Calculated properties

Task: estimate the MACE-MPA-0 (machine-learned potential) result for YScNb2O8 (I-4, no. 82).
Answer: frequency of the highest optical mode at Γ in the computed cell 763.4 cm^-1